Simulation summary

SevenNet-l3i5 (machine-learned potential) predicts that Sn₂HfBa₃O₉ [Cmmm] has an atomic volume of 14.7 Å³/atom.

GGA-PBEsol predicts that GaInCu₂O₄ [P-3m1] (+1.2% uniaxial strain along [1-100]) has a strain energy of 0.651 meV/atom and a uniaxial normal stress (compression negative) of 1.600 GPa.